First-principles data

Formula; Space group; Method; Remark; Enthalpy of formation [eV per atom]
Mn6Rh6NiGa2; Fd-3m; PBE; -; -0.23
Rb2InMnF6; P-3m1; PBE+U; -; -2.72
Bi₄Ti₃O₁₂; C2/m, #12; PBE; -; -2.09
Ba₂BiPbO₆; C2/m, #12; revPBE; -; -1.60
SnSi7C8; Cm; r2SCAN; -; -0.16
ordered TiSi₀.₅Ge₁.₅; C222₁, #20; PBEsol; -; -0.55
CdMg₆Se₃Te₄; R3m, #160; PET-OMat-S (machine-learned potential); -; -0.95
VWO₅; Cc, #9; PBE; -; -2.18
W₃Mn₃Pt₂; P-6m2, #187; PBE; doubtful: it includes the strain energy of another functional's geometry; 0.00
InAlO₃; Pm-3m, #221; optB86b-vdW; -; -2.09
BiSbTe₃; Cm, #8; PET-OMat-S+D3(BJ) (machine-learned potential); -; -0.17
KNa₂BN₂; I4/mmm, #139; LDA; -; -0.70